First-principles data

When a dilute Cl solute in HfTi3N4 (space group Cmmm) is calculated with r²SCAN, the E_sol(Cl_N) is 0.93 eV, the N-site substitutional solution enthalpy of Cl at solute saturation is 3.49 eV and the misfit volume of substitutional chlorine on the nitrogen sublattice is 12.0 Å3.